- interstitial Ir in amorphous GeSe2, lowest-energy site per supercell, averaged over supercells: r2SCAN meta-GGA (remark: not checked against measurements; a learned potential made the glass; the guest binds to a flaw of the glass in some cells) transition level above valence band (+1/0) 0.52 eV, transition level above valence band (0/-1) 0.63 eV
- gaseous AlOF2, name: difluorooxoaluminium: G0W0@ωB97X-D3(BJ)//ωB97X-D3(BJ) (remark: not checked against measurements) binding energy of occupied level 1 (counted from the highest, with levels of like energy grouped) 13.1 eV, binding energy of occupied level 2 (counted from the highest, with levels of like energy grouped) 13.9 eV, binding energy of occupied level 3 (counted from the highest, with levels of like energy grouped) 14.2 eV, binding energy of occupied level 4 (counted from the highest, with levels of like energy grouped) 15.0 eV, binding energy of occupied level 5 (counted from the highest, with levels of like energy grouped) 15.3 eV, binding energy of occupied level 6 (counted from the highest, with levels of like energy grouped) 15.9 eV